Calculated properties

DD-PBE0 on HSE06 geometries gives a Zr atom occupying a Hf lattice site (Zr_Hf) in polar orthorhombic HfO₂ [Pca2₁, No. 29] (charge -1, spin 1/2, about C1 symmetry, nucleus: Hf with 7 O at 2.06 to 2.22 Å, 3.51 Å from the atom with the most spin) (remark: the electron may be partly the host's own) a local spin population from Voronoi analysis of 0.015 electrons.

PBE0-D3(BJ)/SMD//B3LYP-D4 with no outer waters gives the aqueous conversion of [WO2(C3H3O4)2(H2O)] (distorted octahedral, singlet, ligand bound by 3 carboxyl O, protonated at carboxyl O ×2) to [WO2(C3H3O4)(C3H4O4)(OH)] (octahedral, singlet, ligand bound by 3 carboxyl O, protonated at carboxyl O ×3) (balanced by liquid water; ligand, in any protonation state: malonate) (remark: not checked against measurements) a standard free energy change ΔG° at 25 °C of -12.9 kJ mol⁻¹.